First-principles data

We ran r²SCAN+rVV10 on Y₂S₂BrCl (space group #25) and found that its hole density-of-states effective mass is 1.9 m_e, its effective DOS N_v (T = 300 K) is 6.4e+19 cm⁻³ and its splitting of the top two valence bands is 0.02 eV.
When C₇H₄ClFO (space group #14) is calculated with r²SCAN+rVV10, the n-type DOS effective mass is 12 m_e, the conduction-band effective DOS at 300 K is 9.9e+20 cm⁻³, the ΔE to next CB is 0.00 eV, the hole eff. mass is 3.7 m_e, the hole density-of-states effective mass is 5.1 m_e and the effective DOS N_v (T = 300 K) is 2.9e+20 cm⁻³.
When Rb2Cr2O7 (space group P-1) is calculated with r2SCAN, the n-type DOS effective mass is 16 m_e, the conduction-band effective DOS at 300 K is 1.7e+21 cm⁻³, the ΔE to next CB is 0.00 eV, the hole eff. mass is 13 m_e, the hole density-of-states effective mass is 13 m_e and the effective DOS N_v (T = 300 K) is 1.2e+21 cm⁻³.
We ran r2SCAN on YbSi₃ (space group #139) and found that its modulus of rigidity (G) is 62.0 GPa, its Young's modulus is 146 GPa, its Poisson's ratio is 0.18, its D_calc is 6.28 g/cm3, its hydrostatic bulk modulus is 75.9 GPa and its universal anisotropy is 0.06.
When Ba2In2Ga (space group C2/m) is calculated with r2SCAN, the number of 4s electrons per gallium atom in filled states is 1.2, the Ga 4s-band center vs. E_F (occupied states) is -6.09 eV, the number of 4p electrons per gallium atom in filled states is 2.6 and the Ga 4p-band center vs. E_F (occupied states) is -1.84 eV.
When Al₃Zn₂Hf₃ (space group #63) is calculated with r2SCAN, the intensity reflection coefficient at 450 nm is 44 %, the intensity reflection coefficient at 550 nm is 50 %, the intensity reflection coefficient at 633 nm is 53 % and the intensity reflection coefficient at 650 nm is 54 %.
When Nb₆P₂N (space group #12) is calculated with r2SCAN, the plasma energy is 4.06 eV, the RMS Fermi velocity is 4.55 ×10⁵ m/s, the λ × ρ_0 is 14.4 ×10⁻¹⁶ Ω m², the ħω_p,min is 3.81 eV, the plasma frequency along the direction where it is highest is 4.34 eV and the resistivity–mean free path product along the best axis is 12.7 ×10⁻¹⁶ Ω m².
When Ga₃Pt₄PdLa₂ (space group #115) is calculated with r2SCAN, the hyperbolic bandwidth is 0.00 eV and the average imaginary part of the interband relative permittivity (800–2500 nm) is 45.
When LaCu2 (space group P6/mmm) is calculated with r2SCAN, the mean La Bader volume is 22.8 Å^3 and the mean Cu Bader volume is 19.6 Å^3.
When Ni₂Sc₃Y₂ (space group #12) is calculated with r2SCAN, the elastic stiffness constant C11 is 95.1 GPa, the elastic stiffness constant C12 is 46.5 GPa, the elastic stiffness constant C13 is 39.4 GPa, the elastic stiffness constant C22 is 92.3 GPa, the elastic stiffness constant C23 is 47.9 GPa and the elastic stiffness constant C33 is 78.8 GPa.
We ran r²SCAN+rVV10 shifted to the HSE06 gap on Rb₃At₂Br (space group #71) and found that its photon energy at which the direct absorption coefficient reaches 1 μm⁻¹ is 4.16 eV, its theoretical energy difference ΔE (absorption onset minus band gap) is 0.09 eV, its photon energy at which the direct absorption coefficient reaches 10 μm⁻¹ is 5.13 eV, its direct-transition absorption coefficient α(589 nm) is 0.00 per μm and its limiting efficiency of a 0.5-micrometre-thick solar cell based on the direct absorption spectrum is 0.0 %.
When manganese tellurite (space group #62) is calculated with r²SCAN+U, the ∂E_g/∂p is -30.2 meV/GPa, the theoretical volume deformation potential of the band gap a_V is 2.58 eV, the theoretical rate of change of the minimum vertical gap with the natural logarithm of volume is 2.41 eV, the d ln M/d ln V is 0.09 and the hydrostatic bulk modulus is 85.4 GPa.
When Ir₅TaZr₆ (space group #65) is calculated with r2SCAN, the Zr 4d PDOS at E_F (states/eV/Zr atom) is 0.40, the Ta 5d PDOS at E_F (states/eV/Ta atom) is 0.54 and the Ir 5d PDOS at E_F (states/eV/Ir atom) is 0.48.
We ran r2SCAN on MnPdCu6 (space group P-6m2) and found that its volume-normalized absorption cross section of a small nanosphere in water (400–700 nm) is 18 μm²/μm³ and its volume-normalized absorption cross section of a small nanosphere in water (700–1350 nm) is 5.0 μm²/μm³.
When SnClF3 (space group R-3) is calculated with r²SCAN+rVV10, the valence-band hole effective mass within the ab plane is 10 m_e and the m_h* (∥ c) is 30 m_e.
We ran r²SCAN+U on ZrCrSbO₆ (space group #102) and found that its total magnetic moment per atom is 0.0 Bohr magnetons per atom.
When Al₃PtY (space group #62) is calculated with r2SCAN, the average imaginary part of the interband relative permittivity (800–2500 nm) is 31.
When vanadium diselenide (space group #42) is calculated with r²SCAN + spin-orbit coupling, the magnetocrystalline anisotropy K is 0.046 MJ/m³ and the magnetocrystalline anisotropy energy is 0.018 meV per magnetic atom.
We ran r2SCAN on AgNi₄Y₂Ge₃ (space group #115) and found that its ΔE_f is -0.6 eV per atom.
We ran r2SCAN on NiSrGe₂Si (space group #107) and found that its Ni–Si nearest-neighbor distance is 2.29 Å, its Ni–Ge nearest-neighbor distance is 2.41 Å and its Sr–Si nearest-neighbor distance is 3.18 Å.
We ran r²SCAN+rVV10 on SnAg₂Se₂ (space group #15) and found that its density of states at the Fermi level with spin-orbit coupling is 0.02 per eV per atom.
When Mg2Ag4Ga5 (space group Immm) is calculated with r2SCAN, the Ga–Ga nearest-neighbor distance is 2.56 Å, the Ag–Ga nearest-neighbor distance is 2.60 Å and the Mg–Ag nearest-neighbor distance is 2.85 Å.
When PdRb₂I₂Br₄ (space group #139) is calculated with r²SCAN+rVV10, the Rb-site V_zz is 1.37 ×10²¹ V/m², the EFG asymmetry parameter η at the Rb site is 0.00, the Rb quadrupolar coupling magnitude is 4.42 MHz, the highest Rb NQR frequency is 2.21 MHz, the I-site V_zz is 118 ×10²¹ V/m² and the EFG asymmetry parameter η at the I site is 0.00.
We ran r2SCAN on Ru₃Y₂Ge (space group #166) and found that its real part of the relative permittivity at 633 nm is -8.0 and its ε_2 at 633 nm is 20.
When gadolinium calcium oxyborate (space group #8) is calculated with r2SCAN, the ∂E_g/∂p is 58.3 meV/GPa, the theoretical volume deformation potential of the band gap a_V is -6.28 eV, the theoretical rate of change of the minimum vertical gap with the natural logarithm of volume is -6.19 eV, the d ln M/d ln V is 0.02 and the hydrostatic bulk modulus is 108 GPa.
We ran r2SCAN on Ga₂Au₂HfBa (space group #187) and found that its perceptual lightness L* is 73, its a* value is 1, its colour coordinate b* is -2 and its C*_ab is 2.
When PtMnTi₂C (space group #123) is calculated with r2SCAN, the wavelength of the dip in reflectivity is 460 nm and the reflectivity at the dip is 45 %.
When Zn₄RbSb₃O₁₂ (space group #146) is calculated with r2SCAN, the Sb–O nearest-neighbor distance is 1.94 Å, the Zn–O nearest-neighbor distance is 1.94 Å and the Rb–O nearest-neighbor distance is 2.78 Å.
When YAlO3 (space group Cmcm) is calculated with r2SCAN, the n-type DOS effective mass is 0.45 m_e, the conduction-band effective DOS at 300 K is 7.5e+18 cm⁻³, the ΔE to next CB is 1.31 eV, the hole eff. mass is 1.4 m_e, the hole density-of-states effective mass is 1.4 m_e and the effective DOS N_v (T = 300 K) is 4.1e+19 cm⁻³.
When TiAg₂BaSe₃S (space group #1) is calculated with r²SCAN+rVV10, the bulk/shear modulus ratio is 2.74, the longitudinal wave velocity is 3.36 km/s, the v_t is 1.66 km/s, the Debye sound velocity v_D is 1.87 km/s, the Debye temperature θ_D is 187 K and the κ_ph,min is 0.42 W/m-K.
We ran r²SCAN+rVV10 on ScKCl₄ (space group #60) and found that its electron m* (∥ c) is 17 m_e, its electron effective mass along [100] is 26 m_e and its electron effective mass m_e* along the b direction is 46 m_e.
We ran r²SCAN+rVV10 on GeO (space group I4/m) and found that its valence-band hole effective mass within the ab plane is 0.99 m_e and its m_h* (∥ c) is 1.1 m_e.